[MACE-MPA-0 (machine-learned potential)] WAu5ZnPd in Fmm2 (remark: doubtful: the cell and its end members may not have kept one structure): alloy formation enthalpy from the Fmmm parent compounds WAu5Pd2 and WAu5Zn2 = -21.02 meV atom⁻¹